DFT results

Q: What does r2SCAN meta-GGA give for an In atom (neighbours O at 2.14, 2.14, 2.15, 2.40 and 2.49 Å; H at 1.80 Å; nearest metal In at 3.16 Å; 1.8 Å from the defect) at an O vacancy holding one H (charge +1; as H on metal; the missing O was bonded to 3 In; nearest metals In at 2.0 Å, In at 2.5 Å, In at 3.2 Å, In at 3.3 Å and Ga at 3.5 Å) in amorphous indium gallium zinc oxide with an atomic ratio of In:Ga:Zn = 3:2:1 (remark: not checked against measurements; a learned potential made the glass; without the cell's charged background, about 0.2 eV higher per unit of positive charge; with the core hole its sign may differ)?
A: The ΔE$_{B}$(In 1s, initial state) with respect to the pristine-film In average is 0.18 eV and the defect-induced initial-state shift in the In 1s binding energy of the same atom is 0.34 eV.